Calculated properties

Crystal	Space group	Functional	Formation energy from the elements [eV/atom]
K2NaMnO4	Fddd	r²SCAN+U	-1.82